Computed values

Formula  Symmetry  Case  Functional  Remark  Net spin moment of the cell [μB]  Largest spin moment on one atom [μB]
monoclinic ordered In0.75Al0.25N  Pm, monoclinic  Va_Al[0] defect (site 1 of 2), 32 atoms per supercell  r²SCAN+D3(BJ)  -  3  0.696
tetragonal PuOF (plutonium oxyfluoride)  P4/nmm, tetragonal  Cl_O defect, 1-in-8 replacement  MS-B86bl  -  41  5.169
rhombohedral BaPbF6 (barium hexafluoroplumbate)  R-3m, rhombohedral  O_F defect, 2.08% O doping  r2SCAN  -  1  0.904
monoclinic SnCl2 (stannous chloride)  C2/m, monoclinic  Va_Cl[0] defect (site 2 of 3), 27 atoms per supercell  SOGGA  -  0.999  0.275
hexagonal Mo3VSe8  P-6m2, hexagonal  Va_Se[0] defect (site 4 of 4), 36 atoms per supercell  HISS  -  3.02  1.326
rhombohedral CsYIn2Cl6  R3, rhombohedral  Va_In[0] defect (site 1 of 2), 30 atoms per supercell  BLYP  doubtful: the moment doesn't fit the electron count, so bands are partly filled on this k-mesh  0.825  0.352
AlBAs2  P1  S substituting for As (site 6 of 6), 1 in 24  PBEsol  -  1  0.260
tetragonal Cs2Sr2AsSb  P4mm, tetragonal  Cs_Sr[0] defect, 24 atoms per supercell  PBEsol  doubtful  0.327  0.081